Computed values

Calculations on a Ga atom (bonded to 5 O; 3.77 Å from the defect) at interstitial H (charge -1; as a hydroxyl; nearest metals Zn at 2.5 Å, Zn at 2.5 Å, In at 2.6 Å, Ga at 2.7 Å and Ga at 2.9 Å) in amorphous InGaZnO4 of low density (5.53 g/cm³) with DFT-r2SCAN (remark: such values missed their lab check; a learned potential made the glass; metals trap two of the electrons, and in HSE06 such forms are almost never as stable as charge +1) yield a NQCC C_Q for Ga-71 of 20.3 MHz and a quadrupolar asymmetry of 0.89.